## cubic SnAu in No. 221, (1 1 0)-oriented surface, thickness t = 9.9 Å
DFT-LDA results
remark: doubtful: it includes the strain energy of another functional's geometry
surface energy: 0.6 J/m²

## orthorhombic FeIr2Rh in No. 25, (1 1 0)-oriented surface, thickness t = 6.5 Å
HSE results
remark: not the ground state; doubtful: it includes the strain energy of another functional's geometry
surface energy: 2.3 J/m²

## rhombohedral CaAu2Al in No. 166, (11-20)-oriented surface, thickness t = 4.5 Å
SG4 results
remark: doubtful: it includes the strain energy of another functional's geometry
surface energy: 1.0 J/m²

## monoclinic LaY5As6 in No. 12, (0 1 0)-oriented surface, thickness t = 12.3 Å
HISS results
remark: doubtful: it includes the strain energy of another functional's geometry
surface energy: 1.5 J/m²

## KRhF6 in R-3m, (11-20) surface, 11.3 Å film
SevenNet-l3i5 (machine-learned potential) results
surface energy: 0.1 J/m²

## tetragonal V4CrMn3 in No. 123, (1 1 0)-oriented surface, thickness t = 8.0 Å
GGA-PBEsol results
surface energy: 3.4 J/m²

## MgPb3S4 in R-3m, (11-20) surface, 10.1 Å film
HSE results
surface energy: 0.4 J/m²

## TaNbMoMn in P4mm, (110) surface, 6.6 Å film
PET-OMat-S (machine-learned potential) results
surface energy: 2.5 J/m²

## tetragonal MnGaGe in No. 139, (0 0 1)-oriented surface, thickness t = 11.5 Å
HSE results
remark: doubtful: it includes the strain energy of another functional's geometry
surface energy: 0.6 J/m²

## orthorhombic SrPb4Se5 in No. 71, (0 1 0)-oriented surface, thickness t = 6.1 Å
PET-OMAD-S (machine-learned potential) results
surface energy: 0.2 J/m²

## tetragonal V8Ni in No. 139, (1 0 0)-oriented surface, thickness t = 4.3 Å
MACE-MPA-0 (machine-learned potential) results
surface energy: 2.9 J/m²

## tetragonal Hf2NbAg in No. 123, (1 1 0)-oriented surface, thickness t = 9.5 Å
HSE results
remark: doubtful: it includes the strain energy of another functional's geometry
surface energy: 1.9 J/m²